Calculated properties

Within rev-vdW-DF2, the reaction Ti(CH3)(Cp)* → Ti(Cp)* + CH3* on Si/Ti-terminated C54-TiSi2(131) (axes a < b < c) is found to have a Ti-C distance in the transition state (breaking bond) of 3.96 Å, a magnitude of the transition state's imaginary frequency (rigid slab) of 21 cm-1, a net Bader charge on the adsorbate in the transition state of 0.15 e and a zero-point correction to the forward barrier of -0.03 eV.